Mg2RhAl3 [R-3m] by optB86b-vdW => density of states within about 0.4 eV of the Fermi energy 0.358 states/eV per atom
hexagonal Rh3HfGe2 [P63/mmc] by r²SCAN+SOC => density of states within about 0.4 eV of the Fermi energy 0.304 states/eV per atom
NbMoSn2S8 [Pmm2], Sb substituting for Sn (site 2 of 2), 1 in 4 by HISS+SOC => density of states within about 0.4 eV of the Fermi energy 0.212 states/eV per atom
tetragonal Ga2CuRh2MnTi2 [P-4m2], Vac_Cu× defect, simulation box of 32 atoms by r²SCAN+rVV10 => density of states within about 0.4 eV of the Fermi energy 0.395 states/eV per atom
rhombohedral Co [R-3m] by r²SCAN+rVV10 => density of states within about 0.4 eV of the Fermi energy 0.920 states/eV per atom, DOS spin polarization near E_F -72.80 %, largest single-site spin moment (m_max) 2.010 μ_B [lab value: Co (phase not stated): ordered moment 1.71 μB (for Co, net of 3d and 4s parts, neutron diffraction)]
cubic SnCu4Au [F-43m], In_Sn defect, substitution level 1/4 by DFT (r2SCAN) => density of states within about 0.4 eV of the Fermi energy 0.357 states/eV per atom
monoclinic Au5Pd5Sc2 [C2/m], Zn_Au defect (next to 4 Au, 6 Pd and 2 Sc), substitution level 1/15 by DFT (r2SCAN) => density of states within about 0.4 eV of the Fermi energy 0.305 states/eV per atom
fluorite-type Al2Pt [Fm-3m], Ag_Al defect, substitution level 1/16 by r²SCAN+rVV10 => density of states within about 0.4 eV of the Fermi energy 0.374 states/eV per atom